Task: estimate the r2SCAN meta-GGA result for P-substituted 4H-SiC (P63mc, dopant concentration 3.8×10²⁰ cm⁻³, 0.781% of C positions) (periodic supercell, dopant charge state q = 0, k site next to 4 Si, undoped r2SCAN cell parameters, site point group 3m, SOC not included) (remark: not checked against measurements; another form is close in energy, and other methods may prefer it).
Answer: no. of mobile electrons per dopant atom 1

Task: estimate the LAK on r2SCAN geometries result for β-Ga2O3 (C2/m) with Ge on 2.5% of the Ga sites (9.5×10²⁰ cm⁻³) (periodic array of neutral dopants, site beside 4 O, at the undoped r2SCAN lattice, site symmetry m, no spin-orbit coupling) (remark: not checked against measurements; another form is close in energy, and other methods may prefer it).
Answer: no. of mobile electrons per dopant atom 1